Calculated properties

* Ba2ReO5 [Pnma]: r2SCAN energy of formation -2.6 eV/atom